Computed values

DFT (r2SCAN) predicts that the point defect Sc(Cu)× in Cu₄P₂Sc [P4₂/mnm, No. 136] (28 atoms per supercell) has an average outward breathing displacement of the defect's nearest neighbours of 0.092 angstrom and a maximum host-atom displacement of 0.202 angstrom.